Simulation summary

1. gas-phase EI fragmentation pathway GeH(OH) + e⁻ → Ge(OH) + H⁺ + 2e⁻: ωB97M-V//ωB97X-D3(BJ) (remark: not checked against measurements) minimum energy thermochemically required for the reaction at 0 K 16.30 eV
2. the gas-phase dissociative electron attachment e⁻ + Se(OH)(OiPr) → Se(OiPr)⁻ + OH: CCSD(T)//ωB97X-D3(BJ) (remark: not checked against measurements) minimum energy thermochemically required for the reaction at 0 K 1.03 eV
3. gas-phase dissociative ionization e⁻ + Cu(OH)(Me-amd) → Cu(Me-amd) + OH⁺ + 2 e⁻, Me-amd: N,N'-dimethylacetamidinato: ωB97M-V//ωB97X-D3(BJ) (remark: not checked against measurements; the double hybrid and the other functionals disagree) minimum energy thermochemically required for the reaction at 0 K 16.14 eV
4. gas-phase dissociative electron attachment e⁻ + GaMe(NH2)2 → GaMe(NH2)⁻ + NH2: ωB97M-V//ωB97X-D3(BJ) (remark: not checked against measurements) minimum energy thermochemically required for the reaction at 0 K 2.70 eV
5. gas-phase EI fragmentation pathway SiH$_{2}$(SH) + e⁻ → SiH(SH) + H⁺ + 2e⁻: B2GP-PLYP-D3(BJ)//ωB97X-D3(BJ) (remark: not checked against measurements) minimum energy thermochemically required for the reaction at 0 K 15.85 eV
6. gas-phase DEA channel InH(NH$_{2}$) + e⁻ → InH + NH$_{2}$⁻: r²SCAN-D4//ωB97X-D3(BJ) (remark: not checked against measurements) minimum energy thermochemically required for the reaction at 0 K 1.17 eV
7. gas-phase dissociative ionization e⁻ + InCl3(thf) → InCl2(thf)⁺ + Cl + 2 e⁻, thf: tetrahydrofuran: B2GP-PLYP-D3(BJ)//ωB97X-D3(BJ) (remark: not checked against measurements) minimum energy thermochemically required for the reaction at 0 K 10.66 eV
8. gas-phase dissociative ionization e⁻ + MoMeF5 → MoF5⁺ + CH3 + 2 e⁻: ωB97M-V//ωB97X-D3(BJ) (remark: not checked against measurements) minimum energy thermochemically required for the reaction at 0 K 11.20 eV